* ILaMgO$_{6}$ (P$\bar{3}$1c): PBE net magnetic moment 0.0 μB per atom
* GeMoRu (Pnma): r2SCAN net magnetic moment 0.0 μB per atom
* Co2Pd2Au (C2/m): PBE net magnetic moment 0.9 μB per atom
* MoMn4B5 (P-1): r2SCAN net magnetic moment 1.0 μB per atom
* Cl$_{2}$CsKO$_{8}$ (Pm): HSE06 net magnetic moment 0.0 μB per atom
* As$_{2}$Mn$_{3}$O$_{8}$ (C2/m): r2SCAN+U net magnetic moment 0.0 μB per atom
* NaCu2SbS4 (I-42m): r2SCAN net magnetic moment 0.0 μB per atom
* F$_{2}$FeO$_{2}$Sn (I4$_{1}$md): r2SCAN+U net magnetic moment 0.0 μB per atom
* alpha-CuAlCl4: r2SCAN+D4 net magnetic moment 0.0 μB per atom
* Hg$_{2}$O$_{4}$W (C2/c): r2SCAN+rVV10 net magnetic moment 0.0 μB per atom
* BrCo$_{2}$N (C2): r2SCAN+rVV10 net magnetic moment 0.0 μB per atom
* Cl$_{6}$Fr$_{2}$KY (Fm$\bar{3}$m): HSE06 net magnetic moment 0.0 μB per atom
* Cu$_{3}$LaMn$_{4}$O$_{12}$ (P1): r2SCAN net magnetic moment 0.5 μB per atom
* Ba$_{2}$CuO$_{4}$Pd (P$\bar{1}$): r2SCAN net magnetic moment 0.0 μB per atom
* Ni$_{2}$SbSc$_{2}$ (P4/mbm): r2SCAN net magnetic moment 0.0 μB per atom
* AlMn$_{3}$Ni$_{4}$ (P4/mmm): r2SCAN (remark: the magnetic order is undecided) net magnetic moment 0.0 μB per atom
* Cd2P3I (C2/c): r2SCAN+rVV10 net magnetic moment 0.0 μB per atom
* K$_{6}$Mn$_{7}$O$_{18}$Sb$_{3}$ (P$\bar{1}$): r2SCAN+U net magnetic moment 0.0 μB per atom
* Cr$_{2}$MoTe$_{6}$ (P3m1): r2SCAN net magnetic moment 0.0 μB per atom
* ClMoS (F$\bar{4}$3m): optB88-vdW net magnetic moment 0.0 μB per atom
* N$_{4}$Nb$_{3}$O$_{2}$Rb (Immm): r2SCAN+rVV10 net magnetic moment 0.0 μB per atom
* Cs$_{2}$F$_{6}$Pb (Fm$\bar{3}$m): r2SCAN net magnetic moment 0.0 μB per atom
* Ni$_{2}$O$_{6}$Sr$_{3}$ (R$\bar{3}$c): HSE06 net magnetic moment 0.0 μB per atom
* La2GaGe2 (Immm): r2SCAN net magnetic moment 0.1 μB per atom